Calculated properties

formula	symmetry	system	theory	result
WTaS3Se	P3m1	-	optB88-vdW	heat of formation -1.05 eV per atom
Si5C3	R3m	at a pressure of 2 GPa	SevenNet-0 (machine-learned potential)	mean atomic volume 12.5 Å³/atom